In$_{2}$GaAlSb$_{4}$ (space group Cm) / PBE / G$_{H}$: 23.07 GPa / Young's modulus (Voigt–Reuss–Hill average): 58.33 GPa / maximum zone-centre phonon frequency ω$_{max}$ of the modelled cell: 290.4 cm-1 / formation energy referenced to the Cm phases of Ga$_{3}$AlSb$_{4}$ and In$_{3}$AlSb$_{4}$: 3.352 meV/atom / polycrystalline Poisson's ratio ν (Hill average): 0.264 / empirically predicted hardness H$_{V}$: 3.484 GPa
Zr$_{2}$TaC$_{3}$ (10$\bar{1}$0) surface (space group P$\bar{3}$m1), film thickness 8.4 Å / r²SCAN / surface energy per unit area: 3.5 J m-2
SnGeBi$_{4}$Te$_{8}$ (space group Cm), isolated sheet, 2L / rSCAN (remark: doubtful) / electron affinity χ: 5.3 eV
purple plague (Al$_{2}$Au), (111)-oriented surface, film thickness 17.3 Å / PBEsol / electronic density of states near the Fermi level (within about 0.2 eV): 0.415 states/eV per atom
C49 HfSi2 (space group Cmcm), (100) surface, 5.5 Å film / r²SCAN / electronic density of states near the Fermi level (within about 0.2 eV): 0.651 states/eV per atom
Cu$_{6}$As$_{2}$P$_{3}$Br$_{3}$ (space group R3), neutral vacancy on the As sublattice (site 1 of 2), 28-atom supercell / PBE (remark: doubtful: the moment doesn't fit the electron count, so bands are partly filled on this k-mesh) / net spin magnetization integrated over the cell: 0.839 μB / maximum local spin moment: 0.043 μB
In4N3P (space group P-43m), neutral In interstitial, 32-atom cell, from the pure elements / r2SCAN+D4 / E$_{form}$: 2.4 eV
GaAl$_{3}$As$_{3}$Sb (010) surface (space group Cm), film thickness 4.1 Å / PBE0@PBE / E$_{vac}$ − E$_{VBM}$: 6.1 eV